compound & theory & remark & ΔrH(298 K) [kJ mol⁻¹] \\
\hline
gas-phase reaction cyclo[CH2CH2CH2CH2CH2CH2CHCH] → cyclo[CH2CH2CH2CH2CH2CHCHCH] + H & ωB97M(2)//PBE0-D3(BJ) & not checked against measurements & 352.3 \\